| Formula | Case | Functional | Remark | Result |
|---|---|---|---|---|
| β-Si₃N₄(0001) with surface densities of 6.0 nm⁻² for OH and 6.0 nm⁻² for NH | band of the bend of OH bonded to Si (one mode per cell) at the reacting site after the step O-H* + SiMe3(NMe2) → O-SiMe3* + HNMe2, 1.5 nm² surface cell | DFT-PBEsol | such values missed their lab check in r2SCAN+rVV10; the product may have lower forms | harmonic wavenumber 1066 cm^-1 |
| α-cristobalite SiO2(101) with 4.9 single silanols per nm² | band of the bend of OH bonded to Si (mixed with the Si-O stretch of OH bonded to Si; motion of the slab's own bonds; the lower in wavenumber of 2 such; 2 modes per cell) at the reacting site before the step O-Hf(C5H5)(OH)2* + H2O → O-Hf(OH)3* + CpH (earlier: HfCp(NMe2)3 binds at O-H and loses NMe2 as HNMe2, then H2O replaces the grafted group's NMe2 with OH, releasing HNMe2 (twice)), 1.6 nm² cell | rev-vdW-DF2 | such values missed their lab check in r2SCAN+rVV10 | intensity-weighted mean harmonic frequency 991 cm^-1 |
| clean (0001) surface of ruthenium | band of the antisymmetric deformation of CH3 bonded to Ru and Si (the lower in wavenumber of 2 such; 2 modes per cell) at the reacting site before the step SiMe3* → SiMe2* + Me* (earlier: SiMe3(NMe2) dissociates at its bond to NMe2), 1.0 nm² surface cell | DFT-PBEsol | such values missed their lab check in r2SCAN+rVV10 | intensity-weighted mean harmonic frequency 1219 cm^-1 |
| amorphous InGaZnO4 with 6.9 OH per nm² | band of the bend of OH bonded to two Zn (the lower in wavenumber of 2 such; one mode per cell) at the reacting site after the step O-H* + O-SiH2(NEt2)* → (O)2SiH2* + HNEt2 (earlier: SiH2(NEt2)2 binds at O-H and loses NEt2 as HNEt2), 1.2 nm² cell | r2SCAN+rVV10 | such values missed their lab check in r2SCAN+rVV10; one small patch, and a learned potential made the glass; the product may have lower forms | harmonic wavenumber 599 cm^-1; harmonic wavenumber with deuterium substituted for hydrogen 441 cm^-1 |